Calculated properties

With r²SCAN, we obtain for InTaF₆ (#148) a net spin moment of 0.00 μ_B/atom.

Calculations on Ca₃Ag₂Ga₉ (#71) with OFR2 yield a net spin moment of 0.00 μ_B/atom.